First-principles data

* tetragonal CuCo₂F₆ in P4₂/mnm: r2SCAN+U average QTAIM charge of Cu 1.43 e, average QTAIM charge of Co 1.57 e, average QTAIM charge of F -0.76 e
* hexagonal Nb₄AuSnC₂ in P6̄m2: r²SCAN average QTAIM charge of Nb 1.38 e, average QTAIM charge of Au -1.09 e, average QTAIM charge of Sn -0.64 e, average QTAIM charge of C -1.90 e
* tetragonal Sc₄PdZn₃ in P4/mmm: r²SCAN average QTAIM charge of Sc 1.49 e, average QTAIM charge of Pd -1.75 e, average QTAIM charge of Zn -1.40 e
* tetragonal Y₅Pd₂Au in I4/mcm: r²SCAN average QTAIM charge of Y 1.43 e, average QTAIM charge of Pd -2.16 e, average QTAIM charge of Au -2.70 e